Calculated properties

TiSi2 [Fddd], randomly placed Ga atoms on Si sites, 2.9 per 100 lattice sites, or 4% of the Si sites; PBEsol; typical distance from Ga to the nearest Ga: 4.81 Å; typical distance from Ga to the nearest Ti: 2.58 Å; typical distance from Ga to the nearest Si: 2.56 Å; typical distance from Ti to the nearest Ti: 3.15 Å; typical distance from Ti to the nearest Si: 2.54 Å; typical distance from Si to the nearest Si: 2.52 Å